Calculated properties

With r²SCAN, we obtain for an interstitial O2 molecule in amorphous In-Zn oxide (In:Zn = 1:2) (at a site beside a void where it rests at charge 0 as a triplet O2 molecule, with O bonded to In at 2.62 Å, and O bonded to no metal, Fermi level at the conduction band minimum, against O2 gas) (remark: a learned potential made the glass; not checked against measurements, and a related check on crystals missed; without dispersion; one site in one model) a formation energy in charge state 0 of 0.37 eV, a formation energy in charge state -1 of -0.10 eV and a formation energy in charge state -2 of -0.25 eV.
With PBEsol + defect scattering theory, we obtain for interstitial N in Os2Al3 (space group I4/mmm) (remark: not checked against measurements) an average residual resistivity per at.% over crystal directions, dilute limit of 47.9 μΩ cm per at.%.
With CCSD(T) with measured sublimation enthalpies, we obtain for the reaction MoO2I2(g) + 2 N2H4(g) → Mo(s) + 2 H2(g) + 2 N2(g) + 2 H2O(g) + 2 I(g) a ΔH_298K for the reaction of -0.27 eV.
With CCSD(T)//ωB97X-D3(BJ), we obtain for the gas-phase conversion of NbF5 to Nb(HCOO)F4 via protonolysis by HCOOH with release of HF (remark: the same calculation in ωB97M-V missed its lab check on activation energies; the saddle lies below the separated products; its basis overbinds saddles with such heavy atoms, so the barrier is probably too low) a ΔH‡ (298 K, singlet path, vs. separated reactants) of -11.1 kJ mol⁻¹.